Calculated properties

When AlB2-type HfB2 (#191) is calculated with DFT-PBEsol (remark: doubtful), the EPC constant λ is 0.123. We ran DFT-PBEsol on Sn3STe2 (#164) and found that its volumetric mass density is 6.274 g/cc, its mean nearest-neighbour distance is 3.017 Å, its unit cell dimension a is 4.326 Å, its c-axis lattice parameter is 10.51 Å and its average Sn-site bond length (6 nearest neighbors) is 3.054 Å. When AlInN2 (#166) is calculated with DFT-PBEsol, the compression modulus is 215 GPa. When Ru2TaTi (#123) is calculated with DFT-PBEsol, the formation enthalpy is -0.53 eV/atom. When CuAu-ordered AlGaN2 (#115) ((001)-plane biaxial strain: +1.6%) is calculated with DFT-PBEsol, the unit cell dimension a is 3.192 Å, the c-axis lattice parameter is 4.343 Å, the volumetric mass density is 4.679 g/cc, the mean nearest-neighbour distance is 1.917 Å, the distance from gallium to the closest atom in its first coordination shell is 1.958 Å and the maximum first-shell bond length around gallium is 1.958 Å. We ran PBE+D3(BJ) on rock-salt CdS (Fm-3m) and found that its polycrystalline shear modulus in the Voigt-Reuss-Hill approximation is 37.69 GPa, its E_Hill is 97.22 GPa, its energy difference ΔE with respect to the wurtzite phase is 47.39 meV/atom, its Poisson's ratio (Hill) is 0.290 and its aggregate compressional wave velocity V_P is 4.648 km s⁻¹. When CdS (P63mc) is measured, the shear modulus is 15 GPa, the Poisson's ratio is 0.38 and the longitudinal speed of sound is 4.5 km/s (single crystal, 300 K, piezoelectrically active mode). When CdS (hexagonal, P63mc) is measured, the Young's modulus is 42 GPa (293 K, polycrystal average from single-crystal data). When Ti2NbCN2 (I4mm) is calculated with r2SCAN+SOC, the density of states within about 0.2 eV of the Fermi energy is 0.315 states/eV per atom. We ran DFT (LDA) on Li2CuGe (F-43m) and found that its compression modulus is 74 GPa.